Simulation summary

## CuAu5Sn4, (110) film, roughly 12 Å in thickness, outermost Sn sites occupied by Si
PBEsol results
WF: 4.61 eV

## PdFeOTe in P4/nmm, (100) surface, 5.8 Å film
r2SCAN results
DOS within ~0.2 eV of EF: 0.518 states/eV per atom
degree of spin polarisation around EF: -9.30 %
highest spin magnetic moment among all atomic sites: 3.492 Bohr magnetons

## SrCuPtGe2 in I-4m2, (100) surface, 10.7 Å film
HSE06 results
remark: doubtful
DOS within ~0.2 eV of EF: 0.383 states/eV per atom

## hexagonal Sc4InC2S in P-6m2, No. 187
MS-B86bl results
DOS within ~0.4 eV of EF: 0.291 states/eV per atom

## tetragonal InBi in I4/m, No. 87, neutral v_Bi center, in the indium-rich limit, using a cell of 24 atoms
PET-OMAD-S (machine-learned potential) results
ΔEf: 0.64 eV

## triclinic Al3B5N5P3 in P1, No. 1
HSE06+D3 results
length of lattice vector a: 22.95 Å
lattice parameter b: 3.006 Å
cell length c: 5.056 Å

## monoclinic In7GaAsSb7 in Cm, No. 8, Te_Sb center (site 1 of 7), 1 out of 21
r2SCAN results
calculated energy gap between occupied and unoccupied states: 0.000 eV

## hexagonal Cs3PoSe in P-6, No. 174, neutral v_Po center (site 2 of 2), 30-atom cell, chemical potentials of the pure elements
r2SCAN results
remark: doubtful
ΔEf: 3.06 eV

## monoclinic Fe4CoPt3 in C2/m, No. 12, Pd_Pt center (next to 4 Co and 8 Fe), 1 out of 12
r2SCAN results
remark: doubtful: the cells may differ in a second way, such as a distortion that only some of them made, so their differences needn't come from the stated change
DOS within ~0.4 eV of EF: 0.586 states/eV per atom
degree of spin polarisation around EF: -57.66 %
total magnetization of the cell: 61.32 Bohr magnetons
highest spin magnetic moment among all atomic sites: 3.284 Bohr magnetons

## rhombohedral Y4PdCu2Zn in R-3m, No. 166, (11-20) surface plane, thickness t = 4.9 Å
SevenNet-l3i5 (machine-learned potential) results
surface energy γ: 0.64 J/m²

## monoclinic Ag2Al in C2/c, No. 15, (110) surface plane, thickness t = 8.2 Å
r²SCAN+rVV10 results
remark: doubtful: a label or description may not fit the structure that was computed
DOS within ~0.2 eV of EF: 0.238 states/eV per atom

## hexagonal CaYPd4Al2 in P-6m2, No. 187, (11-20) surface plane, thickness t = 8.6 Å
HSE12s results
calculated VBM–CBM gap: 0.00 eV

## hexagonal MgCN2 in P6_3/mmc, No. 194, (11-20) surface plane, thickness t = 8.1 Å
HSE06 results
calculated VBM–CBM gap: 4.28 eV

## orthorhombic Au3SnBiSb in Cmcm, No. 63
PBEsol results
DOS within ~0.4 eV of EF: 0.438 states/eV per atom
Hill-averaged shear modulus GH: 18.64 GPa
VRH Young's modulus: 52.20 GPa
maximum phonon frequency at Γ (simulation cell): 129.8 cm^-1
Poisson's ratio from the Hill-averaged bulk and shear moduli: 0.401
longitudinal wave velocity of the polycrystalline aggregate: 3.023 km s⁻¹

## rhombohedral Ca4Ag2InGa in R-3m, No. 166
optPBE-vdW results
DOS within ~0.4 eV of EF: 0.662 states/eV per atom

## rhombohedral Mg2GaAl3O8 in R3m, No. 160, neutral Al_Mg center (4-fold site), 56-atom cell, chemical potentials of the pure elements
HSE06 results
remark: doubtful: it includes the strain energy of another functional's geometry
ΔEf: 1.39 eV

## tetragonal Au12Ag3Ga in P4/mmm, No. 123, neutral v_Au center (site 3 of 5), 32-atom cell, chemical potentials of the pure elements
r²SCAN+D3(BJ)+SOC results
remark: doubtful: it includes the strain energy of another functional's geometry
ΔEf: 1.02 eV

## Ta3Ir3RuAl in I4/mmm
r2SCAN results
DOS within ~0.4 eV of EF: 0.651 states/eV per atom

## rhombohedral Y3Sc2In2N7 in R3m, No. 160, neutral H_i center, 42-atom cell, chemical potentials of the pure elements
PBEsol results
ΔEf: 0.82 eV

## tetragonal Nb2RhCo in P4/mmm, No. 123, (110) surface plane, thickness t = 5.9 Å
r²SCAN-L results
DOS within ~0.2 eV of EF: 1.246 states/eV per atom

## rhombohedral Ga5PAs3Sb in R3m, No. 160, Si_As center (site 1 of 3), 1 out of 12
OFR2 results
remark: doubtful: it includes the strain energy of another functional's geometry
substitution energy E_sub: 0.98 eV

## hexagonal Pd5Zn in P-62m, No. 189, neutral v_Zn center, 36-atom host supercell
PBEsol results
DOS within ~0.4 eV of EF: 1.358 states/eV per atom

## monoclinic Zr3V2C5 in C2/m, No. 12
HSE06 results
DOS within ~0.4 eV of EF: 0.298 states/eV per atom

## trigonal Ge3Si8C in P3m1, No. 156
r2SCAN results
length of lattice vector a: 3.780 Å
cell length c: 18.58 Å

## hexagonal Co2Al5 in P6_3/mmc, No. 194, Ir_Co center (12-fold site), 1 out of 8
AM05 results
DOS within ~0.4 eV of EF: 0.274 states/eV per atom

## monoclinic CdHg2SeTe2 in C2, No. 5
HSE06 results
length of lattice vector a: 7.706 Å
lattice parameter b: 4.935 Å
cell length c: 10.37 Å
density: 7.180 g/cc
average nearest-neighbor distance ⟨dNN⟩: 2.604 Å
mean separation ⟨d⟩ between cadmium and its 4 closest neighbors: 2.870 Å

## Rb3NiO2, (100) film, roughly 9 Å in thickness, outermost Rb sites occupied by Cs
HSE06 results
electron affinity (EA): 1.15 eV

## tetragonal CaPtPdGa2 in I-4m2, No. 119, neutral v_Ca center, 25-atom host supercell
SCAN+rVV10 results
DOS within ~0.4 eV of EF: 0.419 states/eV per atom

## La3TiPd12 in P4/mmm
PBEsol results
DOS within ~0.4 eV of EF: 0.319 states/eV per atom

## Y2HfZrN4 in P2/m, neutral Hf-on-Y antisite (site 2 of 2), 32-atom cell, from the pure elements
HSE06 results
remark: doubtful: it includes the strain energy of another functional's geometry
ΔEf: 0.78 eV

## orthorhombic Ga3BP4 in Amm2, No. 38
PBEsol results
longitudinal wave velocity of the polycrystalline aggregate: 6.190 km s⁻¹
transverse sound velocity vt of the polycrystalline aggregate: 3.376 km s⁻¹
elastic Debye temperature θD: 421.8 K
hole eff. mass (directional harmonic avg.): 0.299 m₀

## Pb5S2SeTe2 in C2/m, (010) surface, 4.4 Å film
HISS results
electron affinity (EA): 3.14 eV